First-principles data

- PtLaGe2Si (I4mm, No. 107): r²SCAN+rVV10 density of electronic states g(E) within roughly 0.2 eV on either side of the Fermi level 0.249 states/eV per atom, orientationally averaged unscreened plasma frequency 4.797 eV, Drude ħω_p (ab-plane component) 5.449 eV, intraband plasma energy for polarisation parallel to the c axis 3.104 eV, bulk resistivity × MFP, directional mean 18.43 10⁻¹⁶ Ω m², basal-plane ρλ 14.51 10⁻¹⁶ Ω m²